crystal; system; theory; remark; E_vac − E_VBM averaged over both surfaces [eV]; depth of the conduction band minimum below the vacuum level, averaged over both faces [eV]; calculated VBM–CBM gap (counting any surface states) [eV]
a free-standing (111) film of 5 cation layers cut from non-polar orthorhombic (Pbcn) Hf0.5Zr0.5O2; indexed on a 4.9 × 5.7 × 5.2 Å cell, Hf and Zr in alternate planes, in-plane lattice relaxed, with areas as cut, bare; one-shot HSE06 on r2SCAN+rVV10 orbitals and geometries; "not checked against measurements; the film left that phase as it relaxed, and what it became depends on the search; the k-mesh can miss a band edge"; 7.91; 2.12; 5.78